Simulation summary

Q: What does DFT (PBEsol) give for hexagonal Ti₄AlSiN₂ in P6̄m2?
A: The intrinsic resistivity at 300 K is 21.3 uOhm cm.

Q: What does DFT (r2SCAN) give for monoclinic Ag₄Al in C2/m (in the Ag₄In lattice)?
A: The intrinsic resistivity at 300 K is 7.9 uOhm cm.